{"formula": "Fe2P2O7 (iron(II) pyrophosphate)", "sg": "P21/c, no. 14", "xc": "GGA-PBEsol", "ΔHf [eV per atom]": -1.78}